Computed values

PbN3Br (space group P21/m), on the lattice of PbN3Cl
functional: G0W0+BSE
median photon energy hν for optical transitions: 6.007 eV

AlSeCl (space group No. 59)
functional: rev-vdW-DF2
median photon energy hν for optical transitions: 6.331 eV

Lu2MoWN6 (space group R3)
functional: r²SCAN+rVV10
median photon energy hν for optical transitions: 3.930 eV

Mg2ZnSnO4 (space group No. 12)
functional: HSE06+BSE
median photon energy hν for optical transitions: 4.538 eV

chalcopyrite silver aluminum selenide, -0.8% [110] uniaxial strain
functional: GGA-PBEsol
median photon energy hν for optical transitions: 4.915 eV
strain energy Es: 0.272 meV/atom
uniaxial stress σ (positive in tension): -0.442 GPa

S (sulfur) (space group No. 2), at p = 1 GPa
functional: r²SCAN+D3(BJ)
median photon energy hν for optical transitions: 6.067 eV

beta-lead(II) oxide
functional: r²SCAN
median photon energy hν for optical transitions: 5.210 eV

K6OSe2 (space group P-3m1)
functional: TASK
median photon energy hν for optical transitions: 8.547 eV

SiS2 (silicon disulfide) (space group No. 140)
functional: rev-vdW-DF2
median photon energy hν for optical transitions: 6.796 eV

SrMg3Ge8O20 (space group No. 6)
functional: r²SCAN
median photon energy hν for optical transitions: 11.08 eV

K2SrPbSi2O7 (space group No. 143)
functional: GGA-PBEsol
median photon energy hν for optical transitions: 8.656 eV

RbAlS2 (space group No. 84)
functional: HSE06+BSE
median photon energy hν for optical transitions: 6.603 eV

PtTl2F6 (space group P-3m1)
functional: GGA-PBEsol
median photon energy hν for optical transitions: 6.846 eV

Ca2SnGeO6 (space group I4/m), on the lattice of Ca2TiGeO6
functional: TASK
median photon energy hν for optical transitions: 12.16 eV

CdHfSi2O7 (space group No. 5)
functional: GGA-PBEsol
median photon energy hν for optical transitions: 10.15 eV
hole effective mass (harmonic mean over directions): 2.123 m_e

Ta3SBr7 (space group Cm), -1.5% uniaxial strain along [010]
functional: OFR2
median photon energy hν for optical transitions: 4.754 eV

gamma-silicon nitride
functional: TM
median photon energy hν for optical transitions: 10.26 eV

BPH5Br (space group No. 36)
functional: r²SCAN+D3(BJ)
median photon energy hν for optical transitions: 9.127 eV

Ca3WO6 (space group P21/c), +2.4% uniaxial strain along [100], other dimensions held
functional: GGA-PBEsol
median photon energy hν for optical transitions: 7.427 eV
strain energy Es: 4.356 meV/atom
uniaxial stress σ (positive in tension): 4.944 GPa

HfV2WO10 (space group P4)
functional: r²SCAN
median photon energy hν for optical transitions: 5.570 eV

YScC3N6 (space group Cm)
functional: r²SCAN
median photon energy hν for optical transitions: 6.705 eV

Ba2ScBiSn2O9 (space group No. 65)
functional: r²SCAN
median photon energy hν for optical transitions: 7.109 eV

InAl4BP6 (space group Cm)
functional: rMS-RPBEl
median photon energy hν for optical transitions: 5.012 eV

Pb2ZnF6 (space group No. 139), constrained to the Ba2ZnF6 lattice
functional: HSE06+BSE
median photon energy hν for optical transitions: 7.719 eV

Ba2CuInO3S (space group P4/nmm), +3% shear strain between [110] and [001]
functional: GGA-PBEsol
median photon energy hν for optical transitions: 5.867 eV
shearing stress (τ): 1.327 GPa

InTaP2O8 (space group No. 12)
functional: HSE06+BSE
median photon energy hν for optical transitions: 6.307 eV

CsSnBr3 (space group P4/mbm), on the lattice of CsPbBr3
functional: HSE
median photon energy hν for optical transitions: 5.202 eV

ZrSnSi2O8 (space group No. 82), (001) in-plane biaxial strain of +3%
functional: GGA-PBEsol
median photon energy hν for optical transitions: 8.689 eV
strain energy Es: 22.78 meV/atom
direction-averaged in-plane stress σip (positive for tension): 12.13 GPa

LaAlSe2 (space group No. 8), at p = 3 GPa
functional: GGA-PBEsol
median photon energy hν for optical transitions: 2.268 eV

ZnGa2S2TeSe (space group No. 1), +1.6% [001] uniaxial strain
functional: HSE06+BSE
median photon energy hν for optical transitions: 5.108 eV

CdPbMg2O4 (space group No. 25)
functional: rev-vdW-DF2
median photon energy hν for optical transitions: 5.348 eV

CuGa4AlTe8 (space group No. 111), -3% [001] uniaxial strain
functional: GGA-PBEsol
median photon energy hν for optical transitions: 3.021 eV
strain energy Es: 3.047 meV/atom
uniaxial stress σ (positive in tension): -1.066 GPa